DFT results

amorphous ternary oxide containing gallium and zinc in a mole ratio of 1 to 1, O atom (bonded to 2 Ga and 1 Zn; 3.20 Å from the defect) at an O vacancy (charge 0; the missing O was bonded to 2 Ga and 1 Zn; nearest metals Ga at 1.6 Å, Zn at 1.7 Å, Ga at 2.8 Å, Zn at 3.0 Å and Ga at 3.2 Å) by r²SCAN (remark: not checked against measurements; a learned potential made the glass; with the core hole its sign may differ) → O 1s binding energy shift without final-state effects, relative to the O average in the defect-free film 0.38 eV, O 1s BE shift (initial state only, same atom, defective minus pristine) 0.21 eV